Calculated properties

Q: What does a mean-field microkinetic model on optB88-vdW//rev-vdW-DF2 (worse than guessing on published processes) give for the (EtCp)Ir(CHD)/CH$_3$OH thermal ALD process for Ir on Ir(211) (doses: 10 Pa for 2 s then 100 Pa for 10 s, with 5 s purges, chd: 1,3-cyclohexadiene) (remark: this model missed its lab check; every site acts as a step edge in the model; the precursor already loosens a ligand as it lands; the model has no sink for the precursor's carbon, so any that stays limits growth; unlimited, CVD-like growth from an endless supply of gas, with solid C favoured; not yet steady)?
A: The net Ir growth per cycle (100 °C) is 9.9 atoms/nm².